Simulation summary

Calculations on a 2D form of Sc3SbTe6 with PBEsol (remark: doubtful: it includes the strain energy of another functional's geometry) yield an energy of mixing from Sc2Te3 and Sb2Te3 as such sheets of -6.217 meV/atom.